First-principles data

r²SCAN+rVV10 predicts that monoclinic C<sub>14</sub>H<sub>12</sub>B<sub>2</sub>F<sub>8</sub>N<sub>2</sub>O<sub>2</sub> in P2<sub>1</sub>/c, #14 has an O quadrupolar coupling magnitude of 11.6 MHz, a highest O NQR frequency of 3.40 MHz, an electric field gradient V<sub>zz</sub> at N of -1.16 ×10²¹ V/m², an asymmetry parameter of the electric field gradient at N of 0.46, a N quadrupolar coupling magnitude of 0.571 MHz and a highest N NQR frequency of 0.493 MHz.
r2SCAN meta-GGA predicts that CoNi2Al3 in P4/mmm has a Ni quadrupolar coupling magnitude of 0.908 MHz and a highest Ni NQR frequency of 0.454 MHz.
r²SCAN+U predicts that MoO6Sr2U in P2_1/c has a Mo quadrupolar coupling magnitude of 0.302 MHz and a highest Mo NQR frequency of 0.084 MHz.
r²SCAN+U predicts that marokite (CaMn<sub>2</sub>O<sub>4</sub>) has a Mn quadrupolar coupling magnitude of 33.2 MHz and a highest Mn NQR frequency of 9.25 MHz.
r²SCAN+rVV10 gives triclinic C<sub>12</sub>H<sub>18</sub>Cl<sub>4</sub>N<sub>2</sub>OZn in P-1, #2 an O quadrupolar coupling magnitude of 7.86 MHz and a highest O NQR frequency of 2.12 MHz.
r2SCAN meta-GGA predicts that monoclinic Sc-Zr compound ScZr<sub>2</sub> in C2/c, #15 has a Zr quadrupolar coupling magnitude of 21.6 MHz and a highest Zr NQR frequency of 6.46 MHz.
r²SCAN+U predicts that orthorhombic CoCrO<sub>4</sub> (cobalt chromium oxide) in Pnma, #62 has a Cr quadrupolar coupling magnitude of 9.35 MHz and a highest Cr NQR frequency of 4.69 MHz.
r2SCAN meta-GGA gives orthorhombic As2 Ge1 Zr3 in Immm, #71 an As quadrupolar coupling magnitude of 5.23 MHz and a highest As NQR frequency of 2.62 MHz.
r2SCAN meta-GGA predicts that tetragonal Ba-In-Ga compound BaIn<sub>6</sub>Ga<sub>2</sub> in P4/mmm, #123 has a Ga quadrupolar coupling magnitude of 1.11 MHz and a highest Ga NQR frequency of 0.553 MHz.
r2SCAN meta-GGA predicts that tetragonal Sc-Zn-Sn compound ScZnSn<sub>2</sub> in P4/mmm, #123 has a Zn quadrupolar coupling magnitude of 6.24 MHz, a highest Zn NQR frequency of 1.87 MHz, an electric field gradient V<sub>zz</sub> at Sn of 17.0 ×10²¹ V/m² and an asymmetry parameter of the electric field gradient at Sn of 0.41.
r2SCAN meta-GGA gives Na2Al(CO3)(PO4) in P21/m an Al quadrupolar coupling magnitude of 2.11 MHz, a highest Al NQR frequency of 0.575 MHz, an electric field gradient V<sub>zz</sub> at C of 2.96 ×10²¹ V/m², an asymmetry parameter of the electric field gradient at C of 0.35, an electric field gradient V<sub>zz</sub> at P of -1.80 ×10²¹ V/m² and an asymmetry parameter of the electric field gradient at P of 0.09.
r2SCAN meta-GGA gives hexagonal GaHf<sub>3</sub>N<sub>2</sub> (gallium hafnium nitride) in P6<sub>3</sub>/mmc, #194 a N quadrupolar coupling magnitude of 0.129 MHz and a highest N NQR frequency of 0.097 MHz.
r²SCAN+rVV10 predicts that orthorhombic Cr1 Sb1 Te3 in Pnma, #62 has a Sb quadrupolar coupling magnitude of 191 MHz and a highest Sb NQR frequency of 56.3 MHz.
r2SCAN meta-GGA predicts that SrAl4Sb2O12 in I4/m has an Al quadrupolar coupling magnitude of 2.76 MHz, a highest Al NQR frequency of 0.819 MHz, an electric field gradient V<sub>zz</sub> at Sb of 5.14 ×10²¹ V/m², an asymmetry parameter of the electric field gradient at Sb of 0.03, a Sb quadrupolar coupling magnitude of 67.5 MHz and a highest Sb NQR frequency of 20.2 MHz.
r²SCAN+U gives CsMgUBr6 in P-31c a Mg quadrupolar coupling magnitude of 0.735 MHz, a highest Mg NQR frequency of 0.221 MHz, an electric field gradient V<sub>zz</sub> at Br of -9.70 ×10²¹ V/m², an asymmetry parameter of the electric field gradient at Br of 0.52, a Br quadrupolar coupling magnitude of 72.4 MHz and a highest Br NQR frequency of 37.8 MHz.
r2SCAN meta-GGA predicts that Sc2Pt2In in P4/mbm has an In quadrupolar coupling magnitude of 200 MHz and a highest In NQR frequency of 33.3 MHz.
r2SCAN meta-GGA predicts that cubic BaNiSi (barium nickel silicide) in P2<sub>1</sub>3, #198 has a Ni quadrupolar coupling magnitude of 9.44 MHz, a highest Ni NQR frequency of 4.72 MHz, an electric field gradient V<sub>zz</sub> at Si of 4.71 ×10²¹ V/m² and an asymmetry parameter of the electric field gradient at Si of 0.00.
r2SCAN meta-GGA gives monoclinic Sr<sub>2</sub>GaIrO<sub>6</sub> (strontium gallium iridium oxide) in P2<sub>1</sub>/c, #14 a Ga quadrupolar coupling magnitude of 16.1 MHz and a highest Ga NQR frequency of 8.09 MHz.
r²SCAN+rVV10 gives C13H8I2O in Ccc2 an I quadrupolar coupling magnitude of 1785 MHz and a highest I NQR frequency of 535 MHz.
r2SCAN meta-GGA predicts that alpha-Ca(BH<sub>4</sub>)<sub>2</sub> in Fddd, #70 has a B quadrupolar coupling magnitude of 0.239 MHz and a highest B NQR frequency of 0.132 MHz.
r2SCAN meta-GGA predicts that Ca2TiIr4Si3 in P-4m2 has a Ti quadrupolar coupling magnitude of 5.02 MHz and a highest Ti NQR frequency of 1.08 MHz.
r2SCAN meta-GGA gives tetragonal CaNiAgGe (calcium nickel silver germanide) in P4/nmm, #129 a Ge quadrupolar coupling magnitude of 25.4 MHz and a highest Ge NQR frequency of 4.24 MHz.
r2SCAN meta-GGA predicts that MgAl(HPO4)(PO4)·2H2O in P21 has an Al quadrupolar coupling magnitude of 2.93 MHz and a highest Al NQR frequency of 0.794 MHz.
r2SCAN meta-GGA gives tetragonal SrMgPdGe<sub>2</sub> (strontium magnesium palladium germanide) in I-4m2, #119 a Mg quadrupolar coupling magnitude of 1.27 MHz, a highest Mg NQR frequency of 0.382 MHz, an electric field gradient V<sub>zz</sub> at Ge of -7.89 ×10²¹ V/m², an asymmetry parameter of the electric field gradient at Ge of 0.25, a Ge quadrupolar coupling magnitude of 37.4 MHz and a highest Ge NQR frequency of 6.20 MHz.